First-principles data

Q: What does mTASK give for rutile tin dioxide?
A: The median of the energy distribution of optical transitions is 11.37 eV.

Task: estimate the r2SCAN50 result for Cd2Hg2MgSe10Zn5 in Pm, #6.
Answer: median of the energy distribution of optical transitions 8.557 eV

Task: estimate the PBEsol result for O5TaV in P4/n, #85.
Answer: median of the energy distribution of optical transitions 5.230 eV

Task: estimate the HSE12s result for Al2Rb2SSe3 in P1, #1.
Answer: median of the energy distribution of optical transitions 7.543 eV

Q: What does r2SCAN give for As3Be2NSi2 in C2, #5?
A: The median of the energy distribution of optical transitions is 4.973 eV.

Task: estimate the GW (G0W0 from r2SCAN) result for zirconium molybdate (ZrMo2O8) in C2/m, #12.
Answer: median of the energy distribution of optical transitions 8.299 eV

Q: What does PBEsol give for pyrite-type N2Si?
A: The median of the energy distribution of optical transitions is 10.33 eV.

Task: estimate the HSE06+BSE result for AlRbS2 in C2/c, #15.
Answer: median of the energy distribution of optical transitions 7.178 eV